Computed values

CrSbF6 (R-3) (on the lattice of MoSbF6) was studied in r2SCAN, where its highest spin magnetic moment among all atomic sites equals 2.872 μ_B.